The (100) surface of LaTcO2N (Pnma) was studied in r2SCAN, where its surface energy equals 1.3 J/m².

Within r2SCAN, the (10-10) surface of LiCrS2 (P63mc) is found to have a surface energy of 1.0 J/m².

the LiBe4BN4(021) surface (Pmmn) was studied in r2SCAN, where its surface energy equals 0.7 J/m².

the AuAs2P(114) surface (I-42d) was studied in r²SCAN+rVV10, where its surface energy equals 0.5 J/m².

The (11-21) surface of V2Mn3Ga (P-3m1) was studied in r2SCAN, where its surface energy equals 2.1 J/m².

Within r²SCAN+rVV10, the CsRbKAuPb3Sn(010) surface (P21/m) is found to have a surface energy of 0.3 J/m².

Within r2SCAN, the V5CrGa3N3(201) surface (C2/m) is found to have a surface energy of 1.9 J/m².

the B20 FeGe(201) surface was studied in r2SCAN, where its surface energy equals 1.2 J/m².

Within r2SCAN, the NiAlSb(111) surface (F-43m) (NM calculation) is found to have a surface energy of 0.9 J/m².

Within r2SCAN, the V3Mn3C(111) surface (Fd-3m) is found to have a surface energy of 2.3 J/m².

Within r2SCAN, the Ti5Mn2Pd3(11-20) surface (R-3m) is found to have a surface energy of 1.6 J/m².

the CuMg4Mo6N12(0001) surface (P312) was studied in PBEsol, where its surface energy equals 1.5 J/m².